DFT results

Calculations on NbMoWPt2Si6 (space group P1, no. 1) (ordering with P1 symmetry, 100% of pairs unlike) with HSEsol (remark: doubtful: it includes the strain energy of another functional's geometry) yield an energy relative to the Cm order of -0.018 meV/atom.
With TM, we obtain for Al2Ga2N2PAs (space group Amm2) (Amm2 order with 67% unlike pairs) (remark: doubtful: it includes the strain energy of another functional's geometry) an energy relative to the Cm order of -4.001 meV/atom.
Calculations on CaMgAg3AuIn2 (space group R3m, no. 160) (ordering with R3m symmetry, 17% of pairs unlike) with PBEsol (remark: doubtful: the cells may differ in a second way, such as a distortion that only some of them made, so their differences needn't come from the stated change) yield an energy relative to the Cm order of -6.731 meV/atom.
With PBEsol, we obtain for K2SrZn2Se3S (space group P1, no. 1) (ordering with P1 symmetry, 41% of pairs unlike) (remark: doubtful: it relaxed to a cell whose proportions differ from the given one's by over 8%) an energy relative to the Cm order of -5.498 meV/atom.
With vdW-DF-cx, we obtain for LiCdInTe2Se (space group P1, no. 1) (ordering with P1 symmetry, 50% of pairs unlike) (remark: doubtful: it includes the strain energy of another functional's geometry) an energy relative to the Cm order of 29.15 meV/atom.
With HSEsol, we obtain for MgZnS2 (space group P1) (P1 order) (remark: doubtful: it includes the strain energy of another functional's geometry) an energy relative to the Cm order of 2.505 meV/atom.